With MACE-MPA-0 (machine-learned potential), we obtain for tetragonal CaY₂Pd (110) in P4/mmm (7.5 Å thick) a surface energy σ of 0.60 J m-2.
With EAM (force field), we obtain for cubic TiPdNiAl (110) in F-43m (12.8 Å thick) a surface energy σ of 1.28 J m-2.